{"compound": "hexagonal Sn2Cu2Pd", "space_group": "P-6m2", "method": "PET-OMat-S (machine-learned potential)", "lowest zone-centre optic mode frequency (negative when imaginary) [1/cm]": 52.02}
{"compound": "tetragonal In2NiCo5", "space_group": "I4/mmm", "method": "DFT (PBEsol)", "atomic volume [Å³ per atom]": 12.6}
{"compound": "monoclinic TaLaN2O", "space_group": "P2_1/m", "system": "Ge substituting for N (Ge(N)) (4-fold site), 1 in 12", "method": "TASK", "cell spin magnetic moment [μB]": 1.002, "maximum atom-resolved spin moment [μB]": 0.322}
{"compound": "trigonal Rh2RuZr3", "space_group": "P-3m1", "system": "Sc substituting for Zr (Sc(Zr)) (next to 5 Rh and 3 Ru), 1 in 18", "method": "HSE06 hybrid DFT", "DOS near EF (about ±0.4 eV) [states/eV per atom]": 0.668}
{"compound": "trigonal Ge3SeTe2(11-20)", "space_group": "P3m1", "system": "10.2 Å film", "method": "DFT (PBEsol)", "calculated VBM–CBM gap [eV]": 0.45}
{"compound": "trigonal SnVGe", "space_group": "P3_212", "method": "HSE06 hybrid DFT", "atomic volume [Å³ per atom]": 17.0}
{"compound": "D019 Ir3W", "space_group": "P6_3/mmc", "system": "Au substituting for Ir (Au(Ir)), 1 in 18", "method": "r2SCAN meta-GGA", "a-axis length [Å]": 5.522, "c-axis lattice parameter [Å]": 4.416, "mean dopant-site bond length (CN = 12) [Å]": 2.775, "per-atom volume change ΔV/V0 [%]": 0.830}
{"compound": "Mn6Ge2P", "space_group": "P-62m", "system": "(10-10) surface, 5.5 Å film", "method": "PBEsol+DMFT", "calculated VBM–CBM gap [eV]": 0.00}
{"compound": "TaRuCu2", "space_group": "I4/mmm", "system": "(100) surface, 7.3 Å film", "method": "PET-MAD-S 1.6 (machine-learned potential)", "surface energy γ [J/m²]": 2.46}
{"compound": "Zn8AgSe9", "space_group": "P1", "system": "close pair", "method": "DFT-LDA", "remark": "doubtful: it includes the strain energy of another functional's geometry", "pairwise interaction energy ΔE_int (positive = repulsive) [eV]": -0.194}
{"compound": "tetragonal Co4TaTi5(110)", "space_group": "P4/mmm", "system": "4.2 Å film", "method": "DFT (PBEsol)", "net spin moment [μB per atom]": 0.00}
{"compound": "monoclinic SnMgLi2Se2S2", "space_group": "Pc", "method": "DFT (PBEsol)", "hole conductivity effective mass (directional harmonic mean) [mₑ]": 0.620, "ΔH_mix relative to Li2MgSnS4 (Pc) and Li2MgSnSe4 (Pc) [meV atom⁻¹]": -1.537}
{"compound": "tetragonal ZnBeGe2As4(100)", "space_group": "I-4", "system": "8.3 Å film", "method": "r2SCAN meta-GGA", "surface energy γ [J/m²]": 1.08}
{"compound": "Sr2Te3Se", "space_group": "P1", "method": "r2SCAN meta-GGA", "atomic volume [Å³ per atom]": 35.1}
{"compound": "monoclinic GaCsSe2", "space_group": "C2/c", "method": "PET-MAD-S 1.6 (machine-learned potential)", "atomic volume [Å³ per atom]": 34.7}
{"compound": "AuAlS2", "space_group": "C2/c", "method": "PET-MAD-S 1.6 (machine-learned potential)", "G_VRH [GPa]": 41.31, "Hill-averaged Young's modulus [GPa]": 106.5, "νH": 0.288, "longitudinal wave velocity of the polycrystalline aggregate [km/s]": 4.696, "isotropic aggregate VS [km/s]": 2.561, "θD^el [K]": 318.8}